Calculated properties

BaF2 (barium difluoride) (space group Fm-3m) (in the PbF2 lattice) was studied in GLLB-SC, where its electron effective mass equals 1.25 electron masses. CaF2 (space group Fm-3m) (+2% biaxial strain in the (111) plane, other dimensions held) was studied in PBE+D3, where its electron effective mass equals 0.55 electron masses. Within DFT (PBE), Li2ZrN2 (lithium zirconium nitride) (space group P-3m1) is found to have an electron effective mass of 0.72 electron masses. Within DFT (PBE), Y2InN3 (space group P-3m1) is found to have an electron effective mass of 0.43 electron masses. Within DFT (PBEsol), Ba3PbSe4 (space group Pm-3m) is found to have an electron effective mass of 0.18 electron masses. the yttrium scandium gallium nitride YScGaN3 (space group P3m1) was studied in PBE+SOC, where its electron effective mass equals 0.36 electron masses. O3-NaScO2 (space group R-3m) (+2% biaxial strain in the (0001) plane, other dimensions held) was studied in DFT (r2SCAN), where its electron effective mass equals 1.26 electron masses. Within DFT (PBEsol), the hafnium palladium silicide HfPdSi (space group F-43m) is found to have an electron effective mass of 0.65 electron masses. SnSiO4 (space group I-4) was studied in DFT (PBEsol), where its electron effective mass equals 0.60 electron masses. Within DFT (PBEsol), CdCO3 (cadmium(II) carbonate) (space group R-3c) (in the ZnCO3 lattice) is found to have an electron effective mass of 0.71 electron masses. B6P (boron subphosphide) (space group R-3m) (+2.4% biaxial strain in (0001), no Poisson relaxation) was studied in DFT (r2SCAN), where its electron effective mass equals 0.36 electron masses. AlBAs2 (space group P-4m2) (+1% biaxial strain in the (001) plane) was studied in PBEsol+SOC, where its electron effective mass equals 0.47 electron masses. Within DFT (PBEsol), the gallium aluminum nitride Ga2AlN3 (space group I-4m2) is found to have an electron effective mass of 0.21 electron masses. B3PAsSb (space group Imm2) was studied in DFT (PBEsol), where its electron effective mass equals 0.33 electron masses. wurtzite zinc monoxide ((0001) in-plane biaxial strain of +3.6%) was studied in GLLB-SC, where its electron effective mass equals 0.23 electron masses. Experimentally, unstrained ZnO (wurtzite, P63mc) has an electron mass of 0.24 m_e. Within GLLB-SC, TlBiS2 (thallium bismuth disulfide) (space group R-3m) is found to have an electron effective mass of 0.20 electron masses.